LAK on r²SCAN geometries run on underdense amorphous InGaZnO₄ of density 5.53 g/cm³, 24 Ga atoms, defect-free quenched configuration #2 (remark: such values missed their lab check; a learned potential made the glass) finished: mean absolute ⁷¹Ga quadrupolar coupling constant C_Q over all sites = 17.0 MHz, mean absolute value of C_Q (eQV_zz/h) for ⁷¹Ga in the 18 GaO4 units = 16.7 MHz, mean absolute value of C_Q (eQV_zz/h) for ⁷¹Ga in the 6 GaO5 units = 18.1 MHz
LAK on r²SCAN geometries run on a-In–Ga–Zn–O with cation ratio In:Ga:Zn = 1:3:6, 21 Ga atoms, defect-free quenched configuration #2 (remark: such values missed their lab check; a learned potential made the glass) finished: mean absolute ⁷¹Ga quadrupolar coupling constant C_Q over all sites = 18.1 MHz, mean absolute value of C_Q (eQV_zz/h) for ⁷¹Ga in the 16 GaO4 units = 17.8 MHz, mean absolute value of C_Q (eQV_zz/h) for ⁷¹Ga in the 5 GaO5 units = 19.2 MHz
LAK on r²SCAN geometries run on a-In–Ga–Zn–O with cation ratio In:Ga:Zn = 1:3:2, 36 Ga atoms, defect-free quenched configuration #7 (remark: such values missed their lab check; a learned potential made the glass) finished: mean absolute ⁷¹Ga quadrupolar coupling constant C_Q over all sites = 14.4 MHz, mean absolute value of C_Q (eQV_zz/h) for ⁷¹Ga in the 28 GaO4 units = 14.5 MHz, mean absolute value of C_Q (eQV_zz/h) for ⁷¹Ga in the 8 GaO5 units = 13.9 MHz
r²SCAN with semicore states run on a-In–Ga–Zn–O with cation ratio In:Ga:Zn = 2:1:1, 18 Ga atoms, defect-free quenched configuration #6 (remark: such values missed their lab check; a learned potential made the glass) finished: mean absolute ⁷¹Ga quadrupolar coupling constant C_Q over all sites = 18.4 MHz, mean absolute value of C_Q (eQV_zz/h) for ⁷¹Ga in the 13 GaO4 units = 19.0 MHz, mean absolute value of C_Q (eQV_zz/h) for ⁷¹Ga in the 5 GaO5 units = 17.0 MHz
LAK on r²SCAN geometries run on amorphous In-Ga oxide (In:Ga = 3:1), 18 Ga atoms, defect-free, quenched sample 2 (remark: such values missed their lab check; a learned potential made the glass) finished: mean absolute ⁷¹Ga quadrupolar coupling constant C_Q over all sites = 15.5 MHz, mean absolute value of C_Q (eQV_zz/h) for ⁷¹Ga in the 12 GaO4 units = 16.5 MHz, mean absolute value of C_Q (eQV_zz/h) for ⁷¹Ga in the 6 GaO5 units = 13.7 MHz